First-principles data

| Crystal | Case | Functional | Remark | Result |
|---|---|---|---|---|
| amorphous HfO$_{2}$ with 6.7 OH per 100 Å² of surface | inhibitor layer of CF3COOH (bound by CF3COOH + OH* → C2O2F3* + H2O), 1.19 nm² cell | optB88-vdW//r²SCAN+rVV10 | r2SCAN+rVV10 missed its lab check on layers' densities and losses; one patch of a glass that a learned potential made | reaction energy per added molecule (from 0 to 0.8 per nm²) -0.89 eV; reaction energy per added molecule (from 0.8 to 1.7 per nm²) -0.91 eV; reaction energy per added molecule (from 1.7 to 2.5 per nm²) -0.73 eV; reaction energy per added molecule (from 2.5 to 3.3 per nm²) -0.61 eV; reaction energy per added molecule (from 3.3 to 4.2 per nm²) -0.19 eV; reaction energy per added molecule (from 4.2 to 5 per nm²) 0.20 eV |
| bare Ru(0001) | inhibitor layer of HCOOH (bound by HCOOH → CHO2* + ½ H2), 1.57 nm² cell | rev-vdW-DF2//r²SCAN+rVV10 | r2SCAN+rVV10 missed its lab check on layers' densities and losses | reaction energy per added molecule (from 0 to 0.6 per nm²) -1.30 eV; reaction energy per added molecule (from 0.6 to 1.3 per nm²) -1.37 eV; reaction energy per added molecule (from 1.3 to 2.5 per nm²) -1.43 eV; reaction energy per added molecule (from 2.5 to 3.2 per nm²) -1.38 eV; reaction energy per added molecule (from 3.2 to 4.4 per nm²) -1.39 eV; reaction energy per added molecule (from 4.4 to 5.1 per nm²) -1.47 eV |
| unmodified TiN (100) surface | ordered monolayer of the phosphonic acid C12H27O3P (R-PO(OH)2 → RPO3* + H2, R = dodecyl) | rev-vdW-DF2 | not checked against measurements; a small difference, which magnifies errors | reaction energy per added molecule (on going from 3.20 to 3.74 per nm², negative if favourable) -1.8 eV; reaction energy per added molecule (on going from 3.74 to 4.48 per nm², negative if favourable) -2.6 eV |
| bare Cu(111) substrate | ordered monolayer of the carboxylic acid C12H22O2 (R-COOH → RCOO* + ½ H2, R = undec-10-enyl) | rev-vdW-DF2 | not checked against measurements; a small difference, which magnifies errors | reaction energy per added molecule (on going from 3.64 to 4.55 per nm², negative if favourable) -1.4 eV; reaction energy per added molecule (on going from 4.55 to 5.21 per nm², negative if favourable) -1.4 eV |
| hydroxylated α-Al$_{2}$O$_{3}$(0001) surface with 15.3 bridging OH groups per nm² | ordered monolayer of the aminosilane C10H17NSi (O-H* + R-SiMe2(NMe2) → O-SiMe2R* + HNMe2, R = phenyl) | optB88-vdW on rev-vdW-DF2 geometries | not checked against measurements; a small difference, which magnifies errors; at one density or more, includes a rearrangement of the surface | reaction energy per added molecule (on going from 2.56 to 3.41 per nm², negative if favourable) 3.9 eV |
| dried a-SiO$_{2}$ with strained, exposed Si sites and 1.4 free OH/nm² | inhibitor layer of (dimethylamino)trimethylsilane (bound by SiMe3(NMe2) → SiC3H9* + C2H6N*, opening a bond of the surface), 1.45 nm² cell | ωB97M-V//r²SCAN+rVV10 | r2SCAN+rVV10 missed its lab check on layers' densities and losses; one more molecule would fit; one patch of a glass that a learned potential made; the slab has a lower form | reaction energy per added molecule (from 0 to 0.7 per nm²) -3.63 eV; reaction energy per added molecule (from 0.7 to 1.4 per nm²) -1.77 eV |
| bare Mo(110) | inhibitor layer of chlorotrimethylsilane (bound by SiMe3Cl → SiC3H9* + Cl*), 1.54 nm² cell | optB88-vdW//r²SCAN+rVV10 | r2SCAN+rVV10 missed its lab check on layers' densities and losses; its electronic state is in doubt | reaction energy per added molecule (from 0 to 0.7 per nm²) -2.23 eV; reaction energy per added molecule (from 0.7 to 1.3 per nm²) -2.46 eV; reaction energy per added molecule (from 1.3 to 2 per nm²) -2.23 eV; reaction energy per added molecule (from 2 to 2.6 per nm²) -1.03 eV |
| clean tungsten (110) surface | inhibitor layer of 1-hexene (bound by BuCHCH2 → C6H11* + ½ H2), 1.48 nm² cell | rev-vdW-DF2//r²SCAN+rVV10 | r2SCAN+rVV10 missed its lab check on layers' densities and losses | reaction energy per added molecule (from 0 to 0.7 per nm²) -1.90 eV; reaction energy per added molecule (from 0.7 to 1.3 per nm²) -1.99 eV; reaction energy per added molecule (from 1.3 to 2 per nm²) -1.42 eV; reaction energy per added molecule (from 2 to 2.7 per nm²) -1.90 eV; reaction energy per added molecule (from 2.7 to 3.4 per nm²) -0.41 eV; reaction energy per added molecule (from 3.4 to 4 per nm²) 0.05 eV |